First-principles data

We ran GGA-PBEsol on the band of the rock of CH3 bonded to Al (mixed with the motion of the slab's own bonds; 2 modes per cell) at the reacting site after the step O-SiMe3* + AlMe2(OiPr) → O-AlMe(OiPr)* + SiMe4 (earlier: SiMe3(NMe2) binds at O-H and loses NMe2 as HNMe2) on α-cristobalite SiO2(101) with a single-silanol density of 4.9 nm⁻² (A_cell = 1.6 nm²) (remark: such values missed their lab check in r2SCAN+rVV10; the product may have lower forms; less sure, as it couples to atoms that were held) and found that its harmonic freq. (intensity-weighted avg.) is 636 cm-1. When the band of the bend of SiH bonded to Ge and two Si (2 modes per cell) beside the reacting site before the step SiH4(g) → SiH3* + H* (at two bonded surface atoms (bare Ge and bare Ge)) on otherwise hydrogen-covered silicon (110) face (A_cell = 1.3 nm²) is calculated with GGA-PBEsol, the harmonic freq. (intensity-weighted avg.) is 583 cm-1.